Calculated properties

Calculations on the (100) surface of Cs3BrI2 in Cmmm (12.6 Å film) with PBE0@PBE yield a theoretical Eg (direct) of 5.045 eV.
Calculations on orthorhombic AlGa2P3 in Cmc2_1, #36 with rSCAN yield a theoretical Eg (direct) of 2.030 eV.